First-principles data

Within r2SCAN+rVV10, the band of the Ge-Si stretch of SiH3 bonded to Ge (one mode per cell) at the reacting site after the step SiH3Cl(g) → SiH3* + Cl* (at the two atoms of one dimer (bare Ge and bare Ge)) on (001) face of silicon (2×1 structure, rest of the surface covered with H) (in-plane cell area of 2.4 nm²) (remark: not checked against measurements; the product may have lower forms) is found to have an IR intensity per cell with the field normal to the surface of 0.2 km/mol.
Within PBEsol on r2SCAN geometries, one impact of a neutral 25 eV Ne atom on bare (0001) surface of α-quartz SiO₂, closed by siloxane bridges (incident along the normal, aimed at a point 0.1 Å from the highest Si atom, on a line that passes 1.57 Å from O at the top and 1.51 Å from O 0.1 Å below the top, slab at 0 K, at the moment of the greatest force on the projectile) (remark: not checked against measurements; one trajectory, not a mean) is found to have a P.E. w.r.t. the resting slab and a non-interacting projectile of 18.12 eV.
A gain peak (mostly the bend of NH bonded to two Si) in the infrared difference spectrum (after less before, reacting groups only, field normal to the surface, 20 cm-1 line width) of the step N-H* + N-Hf(NH2)3* → (N)2Hf(NH2)2* + NH3 (earlier: HfCl4 binds at N-H and loses Cl as HCl, then NH3 replaces the grafted group's Cl with NH2, releasing HCl (three times)) on β-Si₃N₄(0001) with NH₂ and NH coverages of 6.0 and 6.0 nm⁻² (in-plane cell area of 1.5 nm²) was studied in r2SCAN+rVV10 (remark: such values missed their lab check in r2SCAN+rVV10; the product may have lower forms), where its harmonic normal-mode frequency equals 1196 cm^-1.
cation-codoped polar orthorhombic ZrO₂ containing Zn (3.12% of cation sites) and W (3.12% of cation sites) (fully relaxed at zero stress, one Zr₃₀ZnWO₆₄ special quasirandom structure, uniform switching path that exchanges the polar and spacer layers) was studied in DFT (r2SCAN) (remark: not checked against measurements; another path to the same state is lower), where its polarization reversal barrier equals 55.7 meV per formula unit.